compound, symmetry, system, method, remark, result, expt.
NaZn2AlSe4, I-42m, -, vdW-DF, doubtful, directional harmonic mean hole mass ⟨1/mh*⟩⁻¹ 0.401 m_0, -
ordered SrCaSi0.5Ge0.5, Imma, +3% (001) biaxial strain, DFT (r2SCAN), -, directional harmonic mean hole mass ⟨1/mh*⟩⁻¹ 0.578 m_0; strain energy per atom 7.605 meV atom⁻¹; mean in-plane stress σ∥ (positive = tensile) 1.254 GPa, -
brookite titanium dioxide, Pbca, -, GFN1-xTB (tight binding), -, directional harmonic mean hole mass ⟨1/mh*⟩⁻¹ 3.009 m_0, "TiO2 (anatase, I41/amd): hole mass = 0.8 m_e (298 K)"
AgCdPS4, I-4, lattice parameters set to NaCdPS4 values, TASK, doubtful, directional harmonic mean hole mass ⟨1/mh*⟩⁻¹ 1.187 m_0, -